Calculated properties

- hexagonal VN [P-6m2, no. 187], iron interstitial (Fe_i): DFT-r2SCAN q_Bader(Fe) 0.05 e, Fe site moment, m(Fe) 0 μ_B, relaxation volume 15.2 Å³, nearest Fe–N separation 1.70 Å, nearest Fe–V separation 2.14 Å
- orthorhombic Ni2Si [Pnma, no. 62], vacancy-mediated migration of iron, at a Ni lattice site with a paired Ni vacancy, cell axes ordered b < a < c: DFT-r2SCAN Bader charge of Fe in the lowest-energy configuration 0.26 e, magnetic moment of the iron atom in the minimum-energy configuration 2.16 μ_B, ΔV_rel (ground state) -3.2 Å³, shortest Fe-Si distance in the lowest-energy state 2.36 Å, shortest Fe-Ni distance in the lowest-energy state 2.56 Å
- TiC [Fm-3m], Fe migration by the interstitial mechanism: DFT-r2SCAN Bader charge of Fe in the lowest-energy configuration 0.46 e, magnetic moment of the iron atom in the minimum-energy configuration 1.69 μ_B, ΔV_rel (ground state) 18.2 Å³, shortest Fe-C distance in the lowest-energy state 1.88 Å, shortest Fe-Ti distance in the lowest-energy state 2.21 Å